Task: estimate the r2SCAN+U+rVV10 result for MnTlCl4 (Cccm).
Answer: atomic volume 36 Å3/atom

Task: estimate the DFT (r2SCAN) result for Cu2Li7N3 (R-3m).
Answer: pressure derivative of the band gap -19.2 meV/GPa, calculated V(dE_g/dV) 1.28 eV, calculated logarithmic volume derivative of the minimum direct bandgap 0.80 eV and bulk modulus B 66.8 GPa

Task: estimate the DFT (r2SCAN) result for Sn16CaSr3 (Imm2).
Answer: Drude plasma frequency 5.05 eV, Fermi velocity v_F (rms) 7.43 ×10⁵ m/s, ρλ 15.7 ×10⁻¹⁶ Ω m², minimum plasma frequency 4.28 eV, plasma frequency along the direction where it is highest 5.81 eV and resistivity–mean free path product along the best axis 12.6 ×10⁻¹⁶ Ω m²

Task: estimate the DFT (r2SCAN) result for Ir2Si (Pnma).
Answer: shear elastic modulus 118 GPa, tensile modulus 312 GPa, Poisson ratio 0.33, density 17 g/cm³, bulk modulus B 303 GPa and universal anisotropy index A^U 0.38
In experiments on it, the density is 17.066 g/cm³ (X-ray).

Task: estimate the DFT (r2SCAN) result for Sr4Pt2Au (R-3m).
Answer: strontium 4d density of states at the Fermi energy per eV per strontium atom 0.65, platinum 5d density of states at the Fermi energy per eV per platinum atom 0.14 and gold 5d density of states at the Fermi energy per eV per gold atom 0.018

Task: estimate the DFT (r2SCAN) result for CsSrN9 (C2/c).
Answer: elastic stiffness C44 16.8 GPa, elastic stiffness C55 13.2 GPa, elastic stiffness C66 17.6 GPa, elastic stiffness C15 -1.3 GPa, elastic stiffness C25 -9.0 GPa and elastic stiffness C35 -3.1 GPa

Q: What does r2SCAN+rVV10 give for Rb2Cs3I5 (C2/m)?
A: The hole effective mass at 19° from the a* axis is 2.7 m_0, the hole effective mass along the b axis is 2.8 m_0 and the hole effective mass at 19° from the c axis is 3.2 m_0.

Task: estimate the r2SCAN+rVV10 result for CuAs7PS7Cl (P21/c).
Answer: electron occupation of the 3p subshell per sulfur atom 4.4, DOS-weighted average of E − E_VBM over occupied S 3p states -3.06 eV, electron occupation of the 3p subshell per chlorine atom 5.6 and DOS-weighted average of E − E_VBM over occupied Cl 3p states -2.62 eV

Q: What does DFT (r2SCAN) give for Zn2Pt2Mg (C2/m)?
A: The calculated band gap with SOC is 0.00 eV.

Q: What does hybrid DFT (HSE06) give for Nb16Li15O48 (R3)?
A: The magnitude of the largest O magnetic moment within atomic spheres is 0.11 μB.

Q: What does r2SCAN+U give for Ti3MgO6 (R-3)?
A: The bulk/shear modulus ratio is 1.72, the v_l is 8.24 km/s, the transverse wave speed c_T is 4.72 km/s, the average acoustic velocity is 5.24 km/s, the T_D is 704 K and the κ_min is 2.0 W/(m·K).

Task: estimate the r2SCAN+U result for PuFeAcO6 (P312).
Answer: unsigned on-site spin magnetic moment (Fe, w/ SOC) 3.99 μB and unsigned on-site spin magnetic moment (Pu, w/ SOC) 1.83 μB